Simulation summary

r2SCAN+rVV10//rev-vdW-DF2 gives the surface step AlH3(N(CH3)3)* → AlH2(N(CH3)3)* + H* on the Ir(111) surface (remark: the same calculation in rev-vdW-DF2 missed its lab check; it probably has a faster way to split) a reaction barrier measured from the adsorbed reactant of 0.14 eV and a transition-state energy referenced to the vapour-phase reactant of -5.14 eV.